{"compound": "Zr2Sn2S3Se5", "space_group": "P3m1, No. 156", "system": "neutral V_Se (site 5 of 5), 36-atom cell, chemical potentials of the pure elements", "method": "DFT-LDA", "remark": "doubtful: it includes the strain energy of another functional's geometry", "defect formation energy [eV]": 2.96}
{"compound": "Sr2MgS3", "space_group": "P-3m1, No. 164", "method": "HSE06 hybrid DFT", "unit-cell parameter a [angstrom]": 4.072, "lattice constant c [angstrom]": 9.985, "volumetric mass density [g/cm³]": 3.425, "mean nearest-neighbour (NN) spacing [angstrom]": 2.845, "minimum nearest-neighbour distance [angstrom]": 2.728}
{"compound": "AuAg", "space_group": "Imma, No. 74", "method": "DFT (PBEsol)", "density of states within about 0.4 eV of the Fermi energy [states/eV per atom]": 0.270}
{"compound": "Ba2HgAsSb", "space_group": "P21/m", "system": "(010) surface, 4.7 Å film", "method": "HSE06 hybrid DFT", "calculated Eg^dir [eV]": 1.781}